r²SCAN+rVV10 gives the (02$\bar{2}$1) surface plane of BeCl$_2$ (R3m) (remark: may be polar) an E$_{surf}$ of 0.1 J m-2.

r²SCAN gives the (010) surface plane of BeZrI$_6$ (Cm) an E$_{surf}$ of 0.0 J m-2.

r²SCAN predicts that the (103) surface of CuAlBPN4 (I-4) (remark: may be polar) has an E$_{surf}$ of 2.0 J m-2.

r²SCAN predicts that the (0001) surface plane of LiRu$_3$ (P$\bar{3}$m1) has an E$_{surf}$ of 0.7 J m-2.